First-principles data

Q: What does HSE12 give for a (001)-oriented surface of MgLa3Al (Cmcm) (10.9 Å film) (remark: doubtful: it includes the strain energy of another functional's geometry)?
A: The surface energy is 0.8 J/m².

Q: What does HSEsol give for a (100)-oriented surface of silver(II) sulfate (I-4) (11.7 Å film)?
A: The density of states within about 0.2 eV of the Fermi level is 0.418 states/eV per atom.

Q: What does PBEsol give for a neutral zinc-on-tin antisite defect (Zn(Sn)) (4-fold site) in Sr2Rh4ZnSn3 (P-4m2) (30-atom cell)?
A: The density of states within about 0.4 eV of the Fermi level is 0.443 states/eV per atom.

Task: estimate the PBEsol result for a zirconium dopant on a zinc site (Zr(Zn)) in wurtzite zinc selenide (P6_3mc) (1 in 24) (remark: doubtful: the moment doesn't fit the electron count, so bands are partly filled on this k-mesh).
Answer: net spin moment of the cell 1.75 μB and largest spin moment on one atom 0.878 μB

Q: What does optPBE-vdW give for an indium dopant on a tin site (In(Sn)) (next to 4 Ge) in Sn2Ge3 (C2/c) (1 in 12)?
A: The density of states within about 0.4 eV of the Fermi level is 0.173 states/eV per atom.

Task: estimate the PET-MAD-S 1.6 (machine-learned potential) result for a (110)-oriented surface of Mg3Sc4Al (P4/mmm) (7.4 Å film).
Answer: surface energy 1.2 J/m²

Task: estimate the r²SCAN+D4 result for In3SbTe6 (Pm) (remark: doubtful: it includes the strain energy of another functional's geometry).
Answer: energy of mixing from In2Te3 and Sb2Te3 in the R-3m structure -11.29 meV/atom

Q: What does PBEsol give for a (101) film of MoSi2 (about 12 Å thick)?
A: The work function is 5.0 eV.